thermal-mode ALD Ir on Ir(211) (precursor: IrF<sub>6</sub>, co-reactant: N<sub>2</sub>H<sub>4</sub>), doses: 10 Pa for 2 s then 100 Pa for 10 s, with 5 s purges
functional: a mean-field microkinetic model on rev-vdW-DF2 (worse than guessing on published processes)
remark: this model missed its lab check; every site acts as a step edge in the model; by-products leave only because the model's crowding weakens their binding; self-limited growth
net Ir growth per cycle (100 °C): 0.69 atoms/nm²